Mo₆Ni₁₆As₇ [No. 225] was studied in r2SCAN, where its E_f equals -0.18 eV per atom.
Within r2SCAN, the (10-17) surface plane of cadmium hafnate (CdHfO₃) [No. 148] is found to have an E_surf of 0.92 J/m2.
Fe₁₃Si₃ [No. 221] was studied in r2SCAN, where its volume equals 11.3 Å³/atom.
Rb₄Ag₂H₃I₄F₅ (10-2) [No. 1] was studied in r2SCAN+rVV10, where its E_surf equals 0.25 J/m2.